According to DFT-r2SCAN, tetragonal CaZrPd₂ (No. 123) has a permittivity at 633 nm (ε1) of -4.9 and a permittivity at 633 nm (ε2) of 11.
According to DFT-r2SCAN, AgF (Pmmn) has a permittivity at 633 nm (ε1) of 5.1 and a permittivity at 633 nm (ε2) of 1.6.
According to DFT-r2SCAN, rhombohedral Ba₂SrMg₂In₂ (No. 166) has a permittivity at 633 nm (ε1) of -5.8 and a permittivity at 633 nm (ε2) of 18.
At the DFT-r2SCAN level, tetragonal Sc₂MgRh₃ (No. 123) shows a permittivity at 633 nm (ε1) of -6.5 and a permittivity at 633 nm (ε2) of 13.
According to DFT-r2SCAN, tetragonal Ta₅CrFe₄ (No. 123) has a permittivity at 633 nm (ε1) of 9.1 and a permittivity at 633 nm (ε2) of 28.
According to DFT-r2SCAN, orthorhombic Pd₈Bi₄Se (No. 25) has a permittivity at 633 nm (ε1) of -7.1 and a permittivity at 633 nm (ε2) of 21.
According to DFT-r2SCAN, Ca2PtZn2 (C2/m) has a permittivity at 633 nm (ε1) of -4.4 and a permittivity at 633 nm (ε2) of 12.
At the DFT-r2SCAN level, orthorhombic RuIrGaAl (No. 47) shows a permittivity at 633 nm (ε1) of 3.9 and a permittivity at 633 nm (ε2) of 7.5.
According to DFT-r2SCAN, tetragonal Fe₈Co (No. 139) has a permittivity at 633 nm (ε1) of -0.93 and a permittivity at 633 nm (ε2) of 19.
According to DFT-r2SCAN, WFeRu2 (P4/mmm) has a permittivity at 633 nm (ε1) of 1.6 and a permittivity at 633 nm (ε2) of 44.
At the DFT-r2SCAN level, orthorhombic Mg₈RuCu₂ (No. 71) shows a permittivity at 633 nm (ε1) of -9.1 and a permittivity at 633 nm (ε2) of 24.
At the DFT-r2SCAN level, La2Ir4AuSb3 (P-4m2) shows a permittivity at 633 nm (ε1) of 5.8 and a permittivity at 633 nm (ε2) of 16.
According to DFT-r2SCAN, monoclinic Mg₄GaSn (No. 12) has a permittivity at 633 nm (ε1) of -15 and a permittivity at 633 nm (ε2) of 34.
At the DFT-r2SCAN level, monoclinic WNiPt₃ (No. 15) shows a permittivity at 633 nm (ε1) of 6.1 and a permittivity at 633 nm (ε2) of 38.
According to DFT-r2SCAN, monoclinic ordered PdSn₀.₇₅Si₀.₂₅ (No. 6) has a permittivity at 633 nm (ε1) of -1.6 and a permittivity at 633 nm (ε2) of 26.
According to DFT-r2SCAN, Zn2Ga8Sn (Cmmm) has a permittivity at 633 nm (ε1) of -29 and a permittivity at 633 nm (ε2) of 29.
According to DFT-r2SCAN, monoclinic Y₃Rh₇As₄ (No. 12) has a permittivity at 633 nm (ε1) of 2.4 and a permittivity at 633 nm (ε2) of 23.
At the DFT-r2SCAN level, monoclinic Cu₂Ag₃Au₄ (No. 12) shows a permittivity at 633 nm (ε1) of -12 and a permittivity at 633 nm (ε2) of 3.8.
According to DFT-r2SCAN, hexagonal Sc₂CuAl₃ (No. 194) has a permittivity at 633 nm (ε1) of -2.3 and a permittivity at 633 nm (ε2) of 19.
According to DFT-r2SCAN, tetragonal NiIr₄ZnGa₂ (No. 123) has a permittivity at 633 nm (ε1) of 2.3 and a permittivity at 633 nm (ε2) of 23.
At the DFT-r2SCAN level, orthorhombic Y₂Sn (No. 62) shows a permittivity at 633 nm (ε1) of 3.6 and a permittivity at 633 nm (ε2) of 19.
At the DFT-r2SCAN level, cubic ordered Hf₀.₅Zr₀.₅Fe₂ (No. 216) shows a permittivity at 633 nm (ε1) of 0.47 and a permittivity at 633 nm (ε2) of 31.
At the DFT-r2SCAN level, hexagonal CaLaNi₆Pd₂B₂ (No. 191) shows a permittivity at 633 nm (ε1) of 0.10 and a permittivity at 633 nm (ε2) of 21.
According to DFT-r2SCAN, monoclinic La₂RhSi₂ (No. 12) has a permittivity at 633 nm (ε1) of 0.69 and a permittivity at 633 nm (ε2) of 16.